Calculated properties

I-42d CuAlTe2(001) on I-42d ZnSnSb2(100) | r²SCAN+rVV10 with HSE06 band edges (remark: not checked against measurements) | valence offset (film less substrate) -0.43 eV | conduction offset (film less substrate) 1.32 eV
Ia-3d Y3Al5O12(110) on F-43m CdS(110) | r²SCAN+rVV10 with HSE06 band edges | valence offset (film less substrate) -1.62 eV | conduction offset (film less substrate) 2.52 eV